Calculated properties

Compound & Space group & Method & Remark & Energy of mixing ΔE$_{mix}$ (reference states: RbNa$_{2}$TaSe$_{4}$ and RbK$_{2}$TaSe$_{4}$, both in space group I$\bar{4}$2m) [meV/atom] \\
\hline
RbKNaTaSe4 & I-4 & HSE06 & doubtful: it includes the strain energy of another functional's geometry & -2.939 \\